CCHC adsorbed on the Ru(0001) surface precovered with 3.9 × 10^14 CO/cm² (surface cell area 1.02 nm²) was studied in r²SCAN+rVV10//rev-vdW-DF2 (remark: the same calculation in rev-vdW-DF2 missed its lab check on clean surfaces), where its formation energy (against CH4(g) and H2(g)) equals 3.69 eV and its change in adsorption energy from the clean surface (positive if weaker) equals 0.09 eV.

Within HSE, F occupying the oxygen site in a-InGaZnO4 (at an O site with original In–O bond lengths of 2.05, 2.06 and 2.12 Å, E_F at the CBM, referenced to ½F2 and ½O2) (remark: a learned potential made the glass; not checked against measurements; one site in one model) is found to have a formation energy (charge +1) of -0.74 eV.

CF2 adsorbed on Mo(110) was studied in optB88-vdW//rev-vdW-DF2 (remark: the same calculation in rev-vdW-DF2 missed its lab check; some starts fell apart, so it may be short-lived), where its formation energy (against HF(g), CH4(g) and H2(g)) equals 2.07 eV.

Within r²SCAN+rVV10//rev-vdW-DF2, adsorbed CF on Ir(111) (remark: the same calculation in rev-vdW-DF2 missed its lab check) is found to have a formation energy (against CH4(g), HF(g) and H2(g)) of 1.06 eV.

Within r²SCAN+rVV10//rev-vdW-DF2, adsorbed Rh(CH2CHCHCH2) on Rh(111) (remark: the same calculation in rev-vdW-DF2 missed its lab check; the slab's lower magnetic state isn't used) is found to have a formation energy (against Rh(s), CH4(g) and H2(g)) of 4.12 eV.

O_i in a-In-Ga-Zn-O (In:Ga:Zn = 5:1:3) (at a site where it rests at charge 0 as a peroxide ion, with O bonded to Ga at 2.03 Å, Zn at 2.14 Å, In at 2.37 Å, and O bonded to Zn at 2.13 Å, Zn at 2.21 Å, In at 2.31 Å, Fermi level at the conduction band minimum, against ½O2) was studied in DD-PBE0 (remark: a learned potential made the glass; not checked against measurements, and a related check on crystals missed; one site in one model), where its formation energy (charge 0) equals 0.64 eV and its formation energy (charge -2) equals -1.27 eV.

Within RPBE//rev-vdW-DF2, CHCC on the Si-terminated (111) surface of CoSi2 (remark: the same calculation in rev-vdW-DF2 missed its lab check) is found to have a formation energy (against CH4(g) and H2(g)) of 5.99 eV.

Within r²SCAN, a N2 molecule at an interstitial site in amorphous InGaZnO with an In:Ga:Zn ratio of 1:3:2 (site: beside a void, form at q = 0: N2 molecule, metal bonds: none on either N, E_C − E_F = 0 eV, reference: N2(g)) (remark: a learned potential made the glass; not checked against measurements; without dispersion; one site in one model) is found to have a formation energy (charge 0) of 0.75 eV.